Computed values

formula, system, method, remark, "log10 permeability coefficient (mol m⁻¹ s⁻¹ Pa⁻¹) for that cell at 25 °C, dilute gas", "log10 permeability coefficient (mol m⁻¹ s⁻¹ Pa⁻¹) for that cell at 200 °C, dilute gas", "log10 permeability coefficient (mol m⁻¹ s⁻¹ Pa⁻¹) for that cell at 400 °C, dilute gas"
vitreous LaAlO3, "one H2 molecule, at one cell's bottleneck, in a ring of 1 Al, 3 La and 4 O atoms, centred 1.83 Å from the nearest atom of the undisturbed glass, closest contact H to O 1.89 Å", transition-state theory on r2SCAN+rVV10, "not checked against measurements; a learned potential made the glass; for the intact gas, which may also react with the glass; a lower path may be missing; uncertain by an order of magnitude or more; a real film may be far more permeable", -39.0, -29.7, -25.0